Computed values

4H-SiC (P63mc), F on C's site next to N on C's site by HSE06 (remark: F_C–N_C(+4) may not be converged; shallow levels aren't counted) → highest stable q 4 e
diamond cubic Si (Fd$\bar{3}$m), antimony–fluorine complex (Sb$_\text{Si}$–F$_\text{i}$) by HSE06 (remark: shallow levels aren't counted) → highest stable q 2 e, lowest stable net charge 0 e